DFT results

## C2H2/Mo(110)
detailed balance with unit sticking on optB88-vdW//rev-vdW-DF2 results
remark: the same calculation in rev-vdW-DF2 missed its lab check on binding energies
log10 of the desorption rate constant in s⁻¹ (200 °C): -24.9
log10 of the desorption rate constant in s⁻¹ (300 °C): -17.6
log10 of the desorption rate constant in s⁻¹ (400 °C): -12.5